Calculated properties

At the r2SCAN+rVV10 level, a surface Si atom (bonded to 2 Si, and to 2 F of the adsorbate; level with the adsorbate-free surface's top heavy atom) beside reacted F2 (split into 2 × F (on Si)) on Si(100)-(2×1), with one H on each dimer atom (coverage 0.85 per nm²) (remark: other products may be lower) shows a bond length Si-Si of 2.34 Å, a shortest bond length Si-F (to the adsorbate) of 1.60 Å and a longest bond length Si-F (to the adsorbate) of 1.61 Å.